Sc2Ge2Te5 [P-3m1]
functional: DFT (LDA)
remark: doubtful: it includes the strain energy of another functional's geometry
enthalpy of formation: -0.63 eV per atom